compound  system  method  remark  quadrupole coupling C_Q of ⁷¹Ga [MHz]  field-gradient asymmetry η
amorphous InGaZnO4 of low density (5.24 g/cm³)  Ga atom (bonded to 3 O and 1 H; to 4 O without the defect; 1.84 Å from the defect) at an O vacancy holding one H (charge -1; as H on metal; the missing O was bonded to 2 Ga and 1 Zn; nearest metals Ga at 1.8 Å, Ga at 1.9 Å, Zn at 2.4 Å, Zn at 3.1 Å and Zn at 3.3 Å)  r²SCAN  such values missed their lab check; a learned potential made the glass; metals trap two of the electrons, and in HSE06 such forms are almost never as stable as charge +1  38.0  0.49